Simulation summary

When tetragonal Mg₃₀NiNbO₃₂ (space group P4/mmm) is calculated with r2SCAN+U, the conduction-band effective mass along c is 38 m_e.
We ran r2SCAN+rVV10 on orthorhombic CaAg₂GeSe₄ (space group Pmn2₁) and found that its conduction-band effective mass along c is 0.18 m_e, its electron effective mass m_e* along the b direction is 0.22 m_e and its electron effective mass along a is 0.24 m_e.
When orthorhombic yttrium orthovanadate (space group Cmcm) is calculated with DFT-r2SCAN, the electron effective mass along a is 0.98 m_e, the electron effective mass m_e* along the b direction is 1.7 m_e and the conduction-band effective mass along c is 2.3 m_e.
When monoclinic Co(VO)₂(PO₄)₂ (space group P2₁/c) is calculated with r2SCAN+U, the conduction-band effective mass along c is 2.2 m_e and the electron effective mass m_e* along the b direction is 40 m_e.
When orthorhombic TbSeBr (space group Pmmn) is calculated with r2SCAN+rVV10, the electron effective mass along a is 0.53 m_e, the conduction-band effective mass along c is 0.89 m_e and the electron effective mass m_e* along the b direction is 1.5 m_e.
When monoclinic BiGaSnO₅ (space group C2/c) is calculated with DFT-r2SCAN, the electron effective mass m_e* at 2° to [101] is 0.47 m_e, the electron effective mass m_e* along the b direction is 0.92 m_e and the electron effective mass m_e* at 7° to [10−1] is 3.5 m_e.
We ran DFT-r2SCAN on orthorhombic NaLi₂AsO₄ (space group Pmn2₁) and found that its electron effective mass m_e* along the b direction is 0.52 m_e, its conduction-band effective mass along c is 0.53 m_e and its electron effective mass along a is 0.56 m_e.
We ran DFT-r2SCAN on trigonal K₃TmNb₂O₈ (space group P-3m1) and found that its in-plane electron effective mass m*_ab is 1.0 m_e and its conduction-band effective mass along c is 2.0 m_e.
We ran r2SCAN+rVV10 on C28H29ClCuN3O4 (space group P1) and found that its electron effective mass m_e* at 2° to [1−10] is 2.2 m_e and its electron effective mass m_e* at 11° to [110] is 24 m_e.
When triclinic C₁₂H₉Br₃N₂Zn (space group P-1) is calculated with r2SCAN+rVV10, the effective mass of electrons (14° from the normal to the a–c plane) is 2.7 m_e, the CB effective mass m_e* at 16° from the a* direction is 7.6 m_e and the electron effective mass in a direction tilted 6 degrees from the c axis is 12 m_e.
We ran r2SCAN+rVV10 on triclinic C₁₇H₁₃F₃O₂S (space group P-1) and found that its electron effective mass at 24° from the a axis is 2.2 m_e, its electron effective mass m_e* at 11° to [1−10] is 2.9 m_e and its electron effective mass in a direction tilted 7 degrees from the c axis is 7.2 m_e.
When CrNbVO6 (space group P42nm) is calculated with r2SCAN+U, the in-plane electron effective mass m*_ab is 1.8 m_e and the conduction-band effective mass along c is 1.3 m_e.
When monoclinic C₂₁H₁₆N₂O (space group Cc) is calculated with r2SCAN+rVV10, the electron effective mass m_e* along the b direction is 1.2 m_e.
We ran r2SCAN+rVV10 on triclinic In₂(C₂O₄)(SeO₃)₂·4H₂O (space group P-1) and found that its effective mass of electrons at an angle of 12° to the crystallographic b axis is 3.2 m_e and its CB effective mass m_e* at 21° from the a* direction is 7.9 m_e.
We ran r2SCAN+rVV10 on monoclinic C₂H₃F₂NO (space group P2₁/c) and found that its electron effective mass along a is 1.2 m_e, its electron effective mass perpendicular to the ab plane is 2.5 m_e and its electron effective mass m_e* along the b direction is 2.9 m_e.
When orthorhombic TlIn₃F₁₀ (space group Pmma) is calculated with DFT-r2SCAN, the electron effective mass along a is 0.69 m_e, the conduction-band effective mass along c is 1.4 m_e and the electron effective mass m_e* along the b direction is 2.0 m_e.
We ran r2SCAN+rVV10 on monoclinic C₁₀H₁₄O₂ (space group P2₁/c) and found that its electron effective mass in a direction tilted 19 degrees from the c axis is 1.4 m_e, its electron effective mass m_e* along the b direction is 2.1 m_e and its CB effective mass m_e* at 19° from the a* direction is 5.1 m_e.
When Ca4BiAsBr2 (space group P2/m) is calculated with r2SCAN+rVV10, the electron effective mass m_e* along the b direction is 0.29 m_e, the electron effective mass m_e* at 5° to [101] is 0.45 m_e and the electron effective mass m_e* at 6° to [10−1] is 0.63 m_e.
When orthorhombic (HNO₃)(XeF₂) (space group Pnma) is calculated with r2SCAN+rVV10, the conduction-band effective mass along c is 2.7 m_e and the electron effective mass m_e* along the b direction is 3.2 m_e.
When hexagonal RbK₃ZnSb₂ (space group P6₃/mmc) is calculated with r2SCAN+rVV10, the in-plane electron effective mass m*_ab is 0.25 m_e and the conduction-band effective mass along c is 0.21 m_e.
We ran DFT-r2SCAN on PbScPuO6 (space group P-31c) and found that its in-plane electron effective mass m*_ab is 15 m_e and its conduction-band effective mass along c is 5.2 m_e.
We ran DFT-r2SCAN on Y2Zr2O5Se2 (space group I4/mmm) and found that its in-plane electron effective mass m*_ab is 0.54 m_e.
We ran DFT-r2SCAN on hexagonal Cs₂TcH₉ (space group P-62m) and found that its in-plane electron effective mass m*_ab is 9.0 m_e and its conduction-band effective mass along c is 0.88 m_e.
We ran r2SCAN+U on Li2FeSnO4 (space group C2/c) and found that its CB effective mass m_e* at 13° from the a* direction is 0.42 m_e, its electron effective mass m_e* along the b direction is 0.46 m_e and its electron effective mass in a direction tilted 13 degrees from the c axis is 0.53 m_e.